Computed values

## gas-phase reaction SiCl3(CH2CH2CH3) + Si(OCH3)(OSiH3)3 → SiCl2(OCH3)(CH2CH2CH3) + SiCl(OSiH3)3, second reactant: a molecular model of a methoxy group; surface modeled: silica
ωB97M-V//ωB97X-D3(BJ) results
remark: not checked against measurements
reaction Gibbs free energy (T = 100 °C, p = 1 bar): -3.3 kJ mol⁻¹
reaction Gibbs free energy (T = 200 °C, p = 1 bar): -2.4 kJ mol⁻¹
reaction Gibbs free energy (T = 300 °C, p = 1 bar): -1.6 kJ mol⁻¹
reaction Gibbs free energy (T = 400 °C, p = 1 bar): -0.7 kJ mol⁻¹

## gas-phase reaction HfCl4 + Si(OCH3)(OSiH3)3 → Hf(CH3O)Cl3 + SiCl(OSiH3)3, second reactant: a molecular model of a methoxy group; surface modeled: silica
ωB97M-V//ωB97X-D3(BJ) results
remark: not checked against measurements
reaction Gibbs free energy (T = 100 °C, p = 1 bar): 8.3 kJ mol⁻¹
reaction Gibbs free energy (T = 200 °C, p = 1 bar): 7.6 kJ mol⁻¹
reaction Gibbs free energy (T = 300 °C, p = 1 bar): 7.0 kJ mol⁻¹
reaction Gibbs free energy (T = 400 °C, p = 1 bar): 6.4 kJ mol⁻¹